{"formula": "CaCu5-type Pt5Sr", "xc": "PBE", "near-Fermi-level density of states (DOS, window half-width ≈ 0.2 eV) [states/eV per atom]": 0.623}
{"formula": "CoW7", "sg": "C2/m", "xc": "SevenNet-0 (machine-learned potential)", "remark": "not the ground state", "ΔHf [eV per atom]": 0.02}
{"formula": "Sn2FePd3", "sg": "Pnma", "xc": "PBE", "ΔHf [eV per atom]": -0.28}
{"formula": "Na3RbF4", "sg": "Pm-3m", "xc": "MS2", "remark": "doubtful: it includes the strain energy of another functional's geometry", "relative energy vs. Cmmm ordering [meV/atom]": 71.26}
{"formula": "AgAuNb2Sc2", "sg": "P1", "case": "P1 order", "xc": "r2SCAN", "remark": "doubtful: it includes the strain energy of another functional's geometry", "relative energy vs. Cm ordering [meV/atom]": -4.101}
{"formula": "AuCrS2", "sg": "P-3m1", "xc": "PBE", "highest spin moment of any atom [μ_B]": 2.921}
{"formula": "CuNi", "sg": "C2/m", "case": "-1.2% uniaxial strain along [010]", "xc": "LDA", "average electron speed at the Fermi level [10⁵ m/s]": 2.439, "strain energy [meV/atom]": 1.218, "stress along the uniaxial loading direction (positive for tension) [GPa]": -2.978}
{"formula": "Pb2GeSe3", "sg": "P3m1", "case": "P3m1 order with 33% unlike pairs", "xc": "PBE", "remark": "doubtful: the cells may differ in a second way, such as a distortion that only some of them made, so their differences needn't come from the stated change", "directionally averaged hole effective mass (harmonic mean) [m_e]": 0.153, "energy per atom referenced to the P-3m1-ordered phase with 33% unlike pairs [meV/atom]": -0.433}
{"formula": "CrScO3", "sg": "R3c", "case": "no spin", "xc": "PBE", "mean atomic volume [Å^3/atom]": 10.4}
{"formula": "TiPb2SiO6", "sg": "P4/mmm", "case": "at 2.5 GPa", "xc": "WC", "calculated energy band gap [eV]": 1.47}
{"formula": "Al2SrTe4", "sg": "I422", "case": "on the lattice of BaAl2Te4", "xc": "PBEsol", "remark": "without LO-TO splitting", "ω_max(Γ) [1/cm]": 340}
{"formula": "GaInSe2", "sg": "I4cm", "xc": "r²SCAN+rVV10", "near-Fermi-level density of states (DOS, window half-width ≈ 0.2 eV) [states/eV per atom]": 0.093}
{"formula": "W3TaS8", "sg": "Pmm2", "case": "at 8 GPa", "xc": "GFN1-xTB (tight binding)", "calculated energy band gap [eV]": 0.00}
{"formula": "CdI2-type MgI2", "case": "+0.8% biaxial strain in the (0001) plane", "xc": "rVV10", "strain energy [meV/atom]": 0.763, "half-trace of the in-plane stress tensor (compression negative) [GPa]": 0.438}
{"formula": "Al4SbP3", "sg": "P-43m", "case": "+1% uniaxial strain along [001]", "xc": "PBEsol", "density [g/cm³]": 2.971, "average nearest-neighbor distance [Å]": 2.427, "shortest Sb–neighbor distance in the first coordination shell [Å]": 2.575, "longest Sb bond length in the first coordination shell [Å]": 2.575, "⟨ε⊥⟩ [%]": -0.334}
{"formula": "CoCuAl", "sg": "F-43m", "xc": "LAK", "magnetization M [μ_B/atom]": 0.55}
{"formula": "HfRe2", "sg": "P63/mmc", "case": "-0.75% biaxial strain in the (0001) plane", "xc": "PBEsol", "mean atomic volume [Å^3/atom]": 16.7}
{"formula": "Al2Ga3InP6", "sg": "P3m1", "xc": "SCAN", "calculated lowest direct band-gap energy E_dir [eV]": 1.604}
{"formula": "In5PBiSb3", "sg": "R3m", "xc": "PET-MAD-S 1.6 (machine-learned potential)", "ΔHf [eV per atom]": -0.19}
{"formula": "HfSnS4", "sg": "P3m1", "case": "on the lattice of SnPtS4", "xc": "PBE+D3(BJ)", "directionally averaged hole effective mass (harmonic mean) [m_e]": 0.531}
{"formula": "TaNbMn2Ru4", "sg": "R-3m", "case": "-3% biaxial strain in the (0001) plane", "xc": "PBEsol", "magnetization M [μ_B/atom]": 1.01}
{"formula": "ilmenite-type LiNbO3", "sg": "R-3", "xc": "PBEsol", "relative total energy (C2/c phase taken as zero) [meV/atom]": -18.80}
{"formula": "Ga3P2As", "sg": "P3m1", "case": "+2.25% uniaxial strain along [0001]", "xc": "PET-OMat-S (machine-learned potential)", "remark": "without LO-TO splitting", "ω_max(Γ) [1/cm]": 341}
{"formula": "Pt3Cd", "sg": "Pm-3m", "xc": "PBE", "near-Fermi-level density of states (DOS, window half-width ≈ 0.2 eV) [states/eV per atom]": 0.955, "average electron speed at the Fermi level [10⁵ m/s]": 4.155, "shear modulus (VRH average) [GPa]": 51.26, "modulus of elasticity (Hill average) [GPa]": 141.1, "second-order elastic constant C11 [GPa]": 232.4, "second-order elastic constant C12 [GPa]": 168.0}